| crystal | space group | system | method | near-Fermi-level density of states (DOS, window half-width ≈ 0.4 eV) [states/eV per atom] |
|---|---|---|---|---|
| Zr$_3$Si$_3$P$_8$ | P-6 | at 10 gigapascals | r2SCAN meta-GGA | 0.283 |
| Ti$_3$MoSi$_8$ | C222 | biaxially strained by +1% in the (001) plane, cell otherwise fixed | DFT (PBE) | 0.321 |